GGA-PBEsol run on Ta3NiO8 (No. 8) finished: formation energy = -2.43 eV/atom
PET-OMat-S (machine-learned potential) run on CaAg2Sn2 (No. 139) (remark: without LO-TO splitting) finished: highest zone-center phonon = 176 cm-1
r2SCAN meta-GGA run on TiV2Cr (Fm-3m) finished: bulk modulus = 184 GPa
HSE06 hybrid DFT run on Ca2YTe3 (P-3m1) finished: elastic constant C33 = 74.45 GPa, elastic constant C44 = 39.12 GPa, Poisson's ratio (Hill average) = 0.248, longitudinal speed of sound in a polycrystal = 4.154 km/s, transverse speed of sound in a polycrystal = 2.404 km/s, elastic Debye temperature = 253.2 K
GGA-PBEsol run on Mn5Co (No. 65) (remark: doubtful: the run may have ended in a false, metastable or unconverged electronic or spin state) finished: lattice constant a = 3.442 Å, lattice constant b = 10.38 Å, density = 9.023 g/cm³, mean distance to the nearest neighbour = 2.425 Å
CAM-B3LYP run on GeSnSSe (Pmm2) finished: calculated band gap = 2.94 eV
MACE-MPA-0+D3(BJ) (machine-learned potential) run on Hg2Cd4S3Se3 (P3m1) finished: elastic constant C44 = 9.65 GPa, Poisson's ratio (Hill average) = 0.388, longitudinal speed of sound in a polycrystal = 3.307 km/s, transverse speed of sound in a polycrystal = 1.417 km/s, elastic Debye temperature = 158.2 K
r2SCAN meta-GGA run on KBiN2 (No. 227) finished: density of states within about 0.2 eV of the Fermi level = 0.754 states/eV per atom
GGA-PBEsol run on USn (No. 141) finished: magnetic moment = 1.20 μB/atom
GGA-PBEsol run on CsYO2 (No. 194), 10 GPa finished: elastic constant C33 = 212.7 GPa, elastic constant C44 = 38.99 GPa, Poisson's ratio (Hill average) = 0.310, longitudinal speed of sound in a polycrystal = 5.702 km/s, transverse speed of sound in a polycrystal = 2.994 km/s, elastic Debye temperature = 392.6 K
GGA-PBEsol run on Y3Au2Ag3 (P-62m) finished: formation energy = -0.56 eV/atom
HSE06 hybrid DFT run on stannite Cu2ZnSiTe4, +3% biaxial (110) strain at constant perpendicular cell length finished: mean distance to the nearest neighbour = 2.607 Å, shortest distance from Te to its first shell of neighbours = 2.570 Å, longest distance from Te to its first shell of neighbours = 2.768 Å
GGA-PBEsol run on Ca5Cd (No. 12) finished: density of states within about 0.2 eV of the Fermi level = 1.058 states/eV per atom, shear modulus (Hill average) = 9.81 GPa, Young's modulus (Hill average) = 25.31 GPa, Poisson's ratio (Hill average) = 0.290, longitudinal speed of sound in a polycrystal = 3.714 km/s, transverse speed of sound in a polycrystal = 2.020 km/s
HISS run on Gd4PtHg2Ga (No. 47), -0.75% strain applied along the [010] axis finished: volume = 24.6 Å³/atom
SevenNet-0+D3(BJ) (machine-learned potential) run on La2InGaC2O2 (No. 156) finished: elastic constant C44 = 35.99 GPa, Poisson's ratio (Hill average) = 0.354, longitudinal speed of sound in a polycrystal = 5.078 km/s, transverse speed of sound in a polycrystal = 2.416 km/s, elastic Debye temperature = 319.4 K
HSE06+D3 run on SbN2F5 (No. 71) (remark: doubtful: two programs disagree under rev-vdW-DF2) finished: lattice constant b = 7.790 Å, lattice constant c = 8.888 Å
sX-LDA run on HNiOF (No. 160), parallel spins finished: calculated band gap = 5.81 eV
GLLB-SC run on CS2 (No. 136) finished: electron effective mass = 1.79 m_e
r2SCAN meta-GGA run on Ti4Mo3 (No. 8), biaxially strained by -1% in the (010) plane finished: longest distance from Mo to its first shell of neighbours = 3.317 Å, strain normal to the (010) plane = 0.819 %
r²SCAN-L run on MgZrPd2 (No. 123) finished: density of states within about 0.4 eV of the Fermi level = 0.767 states/eV per atom
GGA-PBEsol run on LiBrF6 (No. 166) finished: formation energy = -1.38 eV/atom
MVS run on HfO2 (No. 205), with the lattice vectors of PtO2 finished: median energy of the optical transitions = 10.77 eV
r2SCAN meta-GGA run on Cs2PbHgCl6 (No. 225) finished: hole mass (harmonic mean over directions) = 0.486 m_e
r²SCAN+rVV10 run on C5H3Cl2N (Fmm2) finished: formation energy = -0.10 eV/atom